| crystal | space group | system | method | atomic volume [Å3/atom] |
|---|---|---|---|---|
| RuGa₂ | Fddd | at 3 gigapascals | MS2 | 13.6 |